Calculated properties

Within ωB97M-V//r2SCAN+rVV10, the reaction O-H* + Ru(dmbd)(CO)3 → O-Ru(CO)3(dmbd·H)* (Ru(dmbd)(CO)3 = tricarbonyl(2,3-dimethylbutadiene)ruthenium) at a full inhibitor layer of acetic acid (bound by AcOH + OH* → C2H3O2* + H2O; 0.7 per nm²) on methylated a-SiO2 slab modeling SiOCH, bearing 2.8 Si-CH3 groups and 1.4 OH groups per nm² (1.45 nm² cell) (remark: not checked against measurements; an unconfirmed saddle; one patch of a glass that a learned potential made; the slab may have a lower form) is found to have a transition-state energy referenced to the reactants at infinite separation of 1.72 eV, a barrier height measured from the adsorbed state of 2.39 eV and an ETS(inhibited) − ETS(uninhibited), each at its best site of 1.22 eV.